rhombohedral Gd6UO12 by DFT (r2SCAN) => hole effective mass mh* harmonically averaged over directions 2.106 m_0, highest spin moment of any atom 6.746 μB